DFT results

r2SCAN gives Ni6ZnSn (P-6m2) a volume of 11.8 A^3/atom.